* decomposition of Ti(CH3)Cl* into Ti(CH3)* and Cl* over Si/Ti-terminated TiSi2(131) in the C54 phase (lattice constants ordered a < b < c): r2SCAN+rVV10//rev-vdW-DF2 (remark: this method puts whole depositions too far uphill) reaction energy with each species adsorbed separately 1.05 eV
* alpha-gallium oxide (space group R-3c), Pd_i, with the pure elements as reservoirs: r2SCAN with HSE06 band edges (remark: a lower state may be missing; not checked against measurements) defect formation energy with E_F halfway between the VBM and CBM 4.46 eV, energetically most favorable charge state, Fermi level halfway between VBM and CBM 2 e